With PET-OMat-S (machine-learned potential), we obtain for the point defect As_S (next to 1 In, 2 Mg and 1 Sc) in MgScInS4 [Imma, orthorhombic] (sublattice concentration 1/16) a ΔE_sub of 2.6 eV.
With PBEsol+DMFT, we obtain for Sn substituting for V in V2W3N5 [P-6m2] (1 in 8) a largest paramagnetic-state d-shell local moment at long times of 0.198 Bohr magnetons and a largest instantaneous d-shell magnetic moment of 1.739 Bohr magnetons.
Calculations on B2CV6 [R-3, rhombohedral] with PBEsol yield a computed band gap Eg of 0.0 eV.
Calculations on AgCu2SbS4 [I-42m] with r2SCAN yield an a of 5.578 Å and a c-axis lattice parameter of 10.71 Å.
With r2SCAN+SOC, we obtain for the point defect In_Sn in TiPt6Sn [P4/mmm, tetragonal] (sublattice concentration 1/4) (remark: doubtful: it includes the strain energy of another functional's geometry) a ΔE_sub of -0.6 eV.
With HSE12s, we obtain for the Rb2CuVS4 (010) surface [Fddd, orthorhombic] (13.2 Å thick) a computed smallest valence-to-conduction band gap at the same k-point of 2.112 eV.
Calculations on the point defect P_As⁰ (next to 4 In) in In3Ga3P4As2 [Pmm2, orthorhombic] (relative to the pure elements, supercell of 24 atoms) with LDA (remark: doubtful: it includes the strain energy of another functional's geometry) yield a defect formation energy of 0.0 eV.
Calculations on InAlPSb [R3m, rhombohedral] with HSE06 (remark: doubtful: it includes the strain energy of another functional's geometry) yield a ΔHf of -0.3 eV/atom.
Calculations on ScNb2Si2 [P4/mbm, tetragonal] with WC yield a near-Fermi-level density of states (DOS, window half-width ≈ 0.2 eV) of 0.470 states/eV per atom.
With PBEsol, we obtain for Y5InTe4 [I4/m] a ΔHf of -1.2 eV/atom.
With r2SCAN, we obtain for ZrGeSiN4 [I212121, orthorhombic] an a of 6.029 Å, a lattice parameter b of 7.076 Å and a c-axis lattice parameter of 7.343 Å.
Calculations on the Hf2ZnC (001) surface [Cmcm, orthorhombic] (4.5 Å thick) with r2SCAN+SOC yield a WF of 3.5 eV.
With HSE06+D3(BJ), we obtain for a two-dimensional (2D) nanosheet of HfTi2Se6 [P-31m, trigonal] (1L) an E_vac − E_VBM of 5.6 eV.
With HSE06, we obtain for FeBiSbF8 [Cm, monoclinic] a computed band gap Eg of 3.5 eV.
With PET-OMat-S (machine-learned potential), we obtain for the point defect Co_Ru (14-fold site) in Ru6GeSi5 [Pmmm, orthorhombic] (sublattice concentration 1/12) a ΔE_sub of 0.8 eV.
With SCAN+rVV10, we obtain for In substituting for Zn in LiNbO3-type ZnTiO3 [R3c] (1 in 8) (remark: doubtful: it includes the strain energy of another functional's geometry) a ΔE_sub of 1.2 eV.
With PBEsol, we obtain for a neutral Ti-on-Mg antisite in Mg2TiIn3S8 [R-3m] (28-atom cell, from the pure elements) a defect formation energy of 0.8 eV.
Calculations on the point defect Va_Ta⁰ (13-fold site) in Ta3Ni2 [I4/mmm, tetragonal] (simulation box of 25 atoms) with r2SCAN yield a near-Fermi-level density of states (DOS, window half-width ≈ 0.4 eV) of 0.827 states/eV per atom.
With GFN1-xTB (tight binding), we obtain for Bi4STeSe4 [Cm, monoclinic] an incompressibility of 55 GPa.
With r2SCAN+SOC, we obtain for Pb substituting for As in filled skutterudite LaRu4As12 [Im-3] (1 in 24) (remark: doubtful: it includes the strain energy of another functional's geometry) a ΔE_sub of 1.7 eV.
With r2SCAN, we obtain for Pb5S2SeTe2 [Imm2] a ΔHf of -0.6 eV/atom.
Calculations on the point defect Pd_La⁰ (next to 8 Cu and 4 Pd) in La2PdCu3 [Fmmm, orthorhombic] (simulation box of 36 atoms) with BEEF-vdW yield a near-Fermi-level density of states (DOS, window half-width ≈ 0.4 eV) of 0.611 states/eV per atom.
With LDA, we obtain for Mg4Au6InHg [P2/m] a computed band gap Eg of 0.0 eV.
With PBEsol, we obtain for Pt substituting for Ir (site 1 of 3) in Sr2MgIr4Sb3 [C222] (1 in 12) a ΔE_sub of -0.4 eV.